Simulation summary

Compound & Case & Functional & Remark & Result \\
\hline
a-InGaZnO4 at a low density of 5.24 g/cm³ & O atom (bonded to 4 In; 3.46 Å from the defect) at an O vacancy (charge 0; the missing O was bonded to 1 In and 2 Zn; nearest metals In at 1.7 Å, Zn at 1.7 Å, Zn at 2.9 Å, Ga at 3.1 Å and Ga at 3.3 Å) & LAK on r²SCAN geometries & such values missed their lab check; a learned potential made the glass & C_Q(¹⁷O) 1.70 MHz \\
gaseous Rh(EtCp)(CO) & name: carbonyl(ethylcyclopentadienyl)rhodium & PBE0-D3(BJ)//ωB97X-D3(BJ) & a ground state's spin is unsure & singlet–triplet splitting ΔEST (triplet minus singlet, no ZPE) 0.06 eV \\
Br atom elimination from CClBr2I upon gas-phase electron capture to leave the CClBrI⁻ anion & - & CCSD(T)//ωB97X-D3(BJ) & not checked against measurements & thermochemical threshold at 0 K -0.10 eV \\
CH2CH* dissociation to CH2* and CH* on the silicon-terminated (021) surface of C49-phase TiSi2 (a < c < b setting) & - & RPBE//rev-vdW-DF2 & not checked against measurements & reaction energy with each species adsorbed separately -0.20 eV \\